Simulation summary

r²SCAN+rVV10 predicts that the reaction Ru(dmbd)(CO)3 → Ru(dmbd)(CO)2* + CO (Ru(dmbd)(CO)3 = tricarbonyl(2,3-dimethylbutadiene)ruthenium) on bare noncrystalline HfO₂ (1.19 nm² periodic slab model) (remark: one patch of a glass that a learned potential made) has a Ru–O separation at the saddle point for the bond that forms of 2.62 Å, a Ru–C separation at the saddle point for the bond that breaks of 2.43 Å and a lower bound on the imaginary frequency of the transition state of 86 cm^-1. r²SCAN+rVV10 predicts that the reaction RuO4 → Ru* + O* + O* + O* + O* (in which further bonds part too) on clean (110) surface of tantalum (1.23 nm² periodic slab model) (remark: a structure isn't fully relaxed; other bonds change too) has a Ru–O separation at the saddle point for the bond that breaks of 2.38 Å, a lower bound on the imaginary frequency of the transition state of 215 cm^-1 and a zero-point correction to the TS energy referenced to the separated reactants of -0.09 eV. r²SCAN+rVV10 gives the reaction Ru(chd)(CO)3 → Ru(chd)(CO)2* + CO (Ru(chd)(CO)3 = tricarbonyl(1,3-cyclohexadiene)ruthenium) on disordered RuO₂ layer on Ru(0001), with 3.8 OH per nm² (a model of ruthenium's native oxide) (1.57 nm² periodic slab model) (remark: a structure isn't fully relaxed; one patch of a glass that a learned potential made; other bonds change too) a Ru–O separation at the saddle point for the bond that forms of 1.93 Å, a Ru–C separation at the saddle point for the bond that breaks of 3.06 Å, a lower bound on the imaginary frequency of the transition state of 86 cm^-1 and a zero-point correction to the TS energy referenced to the separated reactants of -0.01 eV.